At the scalar-relativistic r2SCAN level, the isolated neutral Cr–Ni diatomic system (spin-polarized (unrestricted), lowest state found) shows an expectation value of S² at a separation of 1.2 Å of 6.12, an expectation value of S² at a separation of 1.3 Å of 6.05, an expectation value of S² at a separation of 1.4 Å of 6.03, an expectation value of S² at a separation of 1.5 Å of 6.08, an expectation value of S² at a separation of 1.6 Å of 6.13 and an expectation value of S² at a separation of 1.8 Å of 6.31. At the r2SCAN on r2SCAN+rVV10 geometries level, the reaction Zr-O + H2O → Zr-OH + H-O of one molecule with one Zr-O bond in ZrO2 glass (single typical site: bond length 2.05 Å, Zr under attack with 7 O neighbors, departing O with 3 Zr neighbors and angles to the bond of 98° and 140°) (remark: the same calculation in r2SCAN+rVV10 missed its lab check on reaction energies; a learned potential made the glass; other bonds change too; the search is unsure in glasses with a metal; the attacked bond doesn't fully break) shows a reaction energy relative to the gas-phase molecule and the pristine glass (negative = exothermic) of 0.40 eV. At the HSE06 on r2SCAN geometries level, a Ga atom (bonded to 4 O; 3.24 Å from the defect) at an O vacancy (charge +2; the missing O was bonded to 1 In, 1 Ga and 2 Zn; nearest metals Zn at 2.3 Å, Zn at 2.3 Å, Ga at 2.9 Å, Ga at 3.2 Å and In at 3.7 Å) in amorphous multicomponent oxide with In, Ga and Zn cations in a mole ratio of 4:2:3 (remark: such values missed their lab check; a learned potential made the glass; includes a lasting rearrangement of the glass) shows a ⁷¹Ga QCC (C_Q) of 24.4 MHz. At the scalar-relativistic LDA level, the isolated neutral Zr–Bi diatomic system (lowest electronic state found, head-on collision, vs. center-of-mass energy) (remark: not checked against measurements; lacks spin-orbit coupling, which matters here) shows a r_min at 1 eV of 2.027 angstrom, a r_min at 3 eV of 1.957 angstrom, a r_min at 10 eV of 1.798 angstrom, a r_min at 30 eV of 1.565 angstrom and a r_min at 100 eV of 1.266 angstrom. At the rev-vdW-DF2 level, θ-copper dialuminide shows a nearest-neighbour Al-Al distance of 2.707 angstrom, a nearest Al–Cu separation of 2.581 angstrom and a nearest-neighbour Cu-Cu distance of 2.437 angstrom. According to r2SCAN+rVV10 on rev-vdW-DF2 geometries, an ordered monolayer of the alkyne C14H26 (R-C≡CH → RCC* + ½ H2, R = dodecyl) on bare Cu(111) substrate (5.21 molecules/nm², 2 per cell) (remark: not checked against measurements) has a grafting energy per molecule from the vapour onto the ungrafted surface (favourable when negative) of -1.93 eV and a work function Φ of the uncoated substrate of 4.95 eV. At the RPBE-D3//r2SCAN+rVV10 level, CoCp(CO)2 adsorbed on bare Cu2O(111) (coverage 0.81 per nm², intact) (remark: not checked against measurements; the surface is metastable, as it has a lower form; a bond of the surface opens) shows an E_ads (negative for stable adsorption) of -1.45 eV. According to HSE06 + transition-state theory with r2SCAN prefactors, hydrogen interstitial in low-density a-InGaZnO4 with a density of 4.75 g cm⁻³ (structure 1, 168 atoms per cell) (remark: a learned potential made the glass; the activation energy is too high, to judge by measurements) has an Ea(D) of the defect (q = +1, 100–400 °C) of 1.05 eV and a log₁₀(D₀ / cm² s⁻¹) for charge state +1, 100–400 °C of -2.0. At the r2SCAN+rVV10//rev-vdW-DF2 level, the reaction Ti(CH3CH(CH2)CH3)Br3* → TiBr3* + CH3CH(CH2)CH3* on Al-terminated γ-TiAl(110) (remark: this method puts whole depositions too far uphill; the energy of spin polarization is rev-vdW-DF2's; the slab's lower magnetic state isn't used) shows a reaction energy for separately adsorbed reactants and products of 0.31 eV. At the ωB97X-D3(BJ) level, gaseous MnCl2⁺ (quintet, cation of: manganese dichloride) shows an ω_1 (harmonic, 3 modes in ascending order) of 106 cm-1, an ω_2 (harmonic, 3 modes in ascending order) of 408 cm-1 and an ω_3 (harmonic, 3 modes in ascending order) of 494 cm-1. According to rev-vdW-DF2//r2SCAN+rVV10, the reaction O-H* + In(NMe2)3 → O-In(NMe2)2* + HNMe2 (first ligand exchange) on hydroxylated bixbyite In2O3(111) surface with a bridging OH density of 3.4 nm⁻² (surface cell area 1.78 nm²) (remark: r2SCAN+rVV10 missed its lab check on barriers; no saddle was found; the barrier from the intact adsorbed state is unknown; the path is probably at a poor site) has an energetic span of the reaction path, desorption included (largest rise from any state to a later one) of 0.77 eV. At the rev-vdW-DF2 level, the reaction ScCp2* → Sc(cyclo[CCHCHCHCH])(Cp)* + H* on Al/Sc-terminated Al3Sc(111) shows a C–H distance in the transition state, breaking bond of 1.35 angstrom, a transition-state imaginary-mode wavenumber with immobile slab atoms, sign dropped of 809 cm-1, a net Bader charge of the adsorbate at the transition state of -0.56 e and an E_ZPE(TS) − E_ZPE(IS) of -0.19 eV.